Simulation summary

P-4m2 InGaP2(112) [zincblende (110)] grown on I4mm BaSrTi2O6(100) [perovskite (110)] was studied in r2SCAN+rVV10 with HSE06 band edges, where its hole barrier from the film into the substrate equals 3.03 eV and its electron barrier from the substrate into the film equals 1.51 eV.